First-principles data

Within PET-OMat-S (machine-learned potential), ordered Mo0.5W0.5Co2 (space group P-6m2) is found to have a ΔEf of 0.02 eV atom⁻¹.
Na2SnTeO6 (space group R-3) was studied in r2SCAN (remark: doubtful: it includes the strain energy of another functional's geometry), where its ΔEf equals -1.67 eV atom⁻¹.
Within PBE, cubic perovskite KZnF3 ([001] axis strained uniaxially by -1.6%) is found to have a total (electronic + ionic) dielectric constant of 10.5. In experiments on unstrained KZnF3 (Pm-3m), the static permittivity is 8.85.
Ga3AlP2As2 (space group Amm2) ([010] axis strained uniaxially by +2.4%) was studied in PBE, where its a-axis lattice constant equals 3.974 Å, its lattice parameter b equals 8.140 Å, its lattice constant c equals 11.13 Å, its crystal density equals 4.132 g/cm³, its average nearest-neighbor distance equals 2.425 Å and its shortest Al nearest-neighbour distance equals 2.398 Å.